Calculated properties

Calculations on CuGa₂O₁₀Se₃ [Pmna] with DFT-r2SCAN yield an electron density of states mass of 9.0 m_e, an effective density of conduction states at 300 K of 6.8e+20 per cm³, a distance to the next conduction band of its spin of 0.05 eV, a hole mass of 4.4 m_e, a hole density of states mass of 6.1 m_e and an effective density of valence states at 300 K of 3.8e+20 per cm³.